Calculated properties

Ru(0001) with 1 ML of H in fcc sites, C atom (in C6H19N2Si, which has no bond to the surface; bonded to 3 H and Si; C-Si 1.87 Å) of reacted SiMe2(NMe2)2 (turned into C6H19N2Si (with H from the slab, with no bond to the surface)), coverage 0.99 × 10¹⁴ cm⁻² / r²SCAN ΔSCF on r²SCAN+rVV10 geometries (remark: not checked against measurements; other products may be lower) / initial-state part of the C 1s shift (relative to C bonded to 3 H and Si in gaseous SiMe2(NMe2)2, after adding the adsorbate-free surface's work function) 3.03 eV
clean TiN(100) surface, C atom (bonded to H, 2 C and Hf; one of 5 alike) of intact adsorbed HfCp(NMe2)3, coverage 0.86 × 10¹⁴ cm⁻² / r²SCAN ΔSCF on r²SCAN+rVV10 geometries (remark: not checked against measurements) / initial-state part of the C 1s shift (relative to C bonded to H, 2 C and Hf in gaseous HfCp(NMe2)3, after adding the adsorbate-free surface's work function) 0.19 eV
surface-hydroxylated m-HfO$_{2}$($\bar{1}$11) (2.3 OH_t and 2.3 OH_br per nm²), C atom (bonded to O and Mo, and to O of the surface) of intact adsorbed Mo(CO)6, coverage 0.76 × 10¹⁴ cm⁻² / r²SCAN ΔSCF on r²SCAN+rVV10 geometries (remark: not checked against measurements; a bond of the surface opens) / initial-state part of the C 1s shift (relative to C bonded to O and Mo in gaseous hexacarbonylmolybdenum) 0.11 eV
bare Ir(111), C atom (bonded to 3 H and Pt; C-Pt 2.05 Å) of intact adsorbed Pt(MeCp)Me3, coverage 0.98 per nm² / r²SCAN ΔSCF on r²SCAN+rVV10 geometries (remark: not checked against measurements) / initial-state part of the C 1s shift (relative to C bonded to 3 H and Pt in gaseous Pt(MeCp)Me3, after adding the adsorbate-free surface's work function) 2.21 eV